Simulation summary

HSE06 gives Ba3GeO5 in P4/ncc, #130 a net moment of 0.00 μB per atom.
r2SCAN predicts that TiTaFeCoAs2 in P21/m, #11 has a net moment of 0.00 μB per atom.
r2SCAN gives Hf2CuAl3 in P63/mmc, #194 a net moment of 0.20 μB per atom.
r2SCAN gives PtTi15O32 in P1, #1 a net moment of 0.00 μB per atom.
r2SCAN gives AuTaO4 in Cmmm, #65 a net moment of 0.00 μB per atom.
r2SCAN gives MgMo6Se8 in P-1, #2 a net moment of 0.00 μB per atom.
r2SCAN predicts that Cd2ScTaO6 in P21/c, #14 has a net moment of 0.00 μB per atom.
r2SCAN+D4 predicts that PtGaTe3Cl in P-3m1 has a net moment of 0.00 μB per atom.
r2SCAN+rVV10 predicts that TlGeAsO6 in P321, #150 has a net moment of 0.00 μB per atom.
HSE06 predicts that Ba12HgPt5O18 in P-1, #2 has a net moment of 0.00 μB per atom.
r2SCAN gives UPt7Ag2 in C2/m, #12 a net moment of 0.00 μB per atom.
HSE06 predicts that FeNbO4 in Cc, #9 has a net moment of 0.00 μB per atom.
r2SCAN predicts that Fe4Co3Si in R-3m, #166 has a net moment of 1.89 μB per atom.
r2SCAN gives NiCu2Zn in P4/mmm a net moment of 0.00 μB per atom.
r2SCAN+rVV10 predicts that ordered Rb0.5K0.5LaS2 in Pnma, #62 has a net moment of 0.00 μB per atom.
r2SCAN predicts that CaMgAl2Si2N6 in Pc has a net moment of 0.00 μB per atom.
r2SCAN+rVV10 gives NaSc3O5 in C2/m, #12 a net moment of 0.00 μB per atom.
r2SCAN predicts that Sr2CuVO6 in Fm-3m, #225 has a net moment of 0.00 μB per atom.
r2SCAN+U predicts that Ba4Cu3O6F2 in I4/mmm, #139 has a net moment of 0.00 μB per atom.
r2SCAN gives LiCu5P2S8 in Pm, #6 a net moment of 0.00 μB per atom.
r2SCAN+rVV10 gives MgPdAl6V8O32 in R3, #146 a net moment of 0.00 μB per atom.
r2SCAN predicts that Aurivillius-phase PbBi2Nb2O9 in Cmc21, #36 has a net moment of 0.00 μB per atom.
HSE06 predicts that Zn3SeS2 in Cc, #9 has a net moment of 0.00 μB per atom.
r2SCAN gives Ni7Cu4Zn in P63 (remark: the magnetic order is undecided) a net moment of 0.33 μB per atom.
r2SCAN predicts that AgIrO3 in P-1, #2 has a net moment of 0.00 μB per atom.
r2SCAN predicts that HfTaN3 in Pnma has a net moment of 0.00 μB per atom.
r2SCAN+rVV10 gives KTaW2Te3 in P21/m a net moment of 0.00 μB per atom.
r2SCAN gives W2Re5Fe6 in R-3m, #166 a net moment of 0.00 μB per atom.
PBEsol gives Ni6Sn2C in Fm-3m a net moment of 0.00 μB per atom.
r2SCAN gives Cu24Al7As in Pm-3m, #221 a net moment of 0.00 μB per atom.
r2SCAN predicts that LiCu3Zr2O6 in P63/mcm, #193 has a net moment of 0.00 μB per atom.
r2SCAN predicts that AuZnGa in F-43m, #216 has a net moment of 0.00 μB per atom.